Simulation summary

[r2SCAN] CaGaSn in P3m1: quadrupole coupling size (Ga) = 15.7 MHz, highest NQR line (Ga) = 7.86 MHz, field gradient Vzz (Sn) = 0.82 ×10²¹ V/m², field gradient's asymmetry (Sn) = 0.00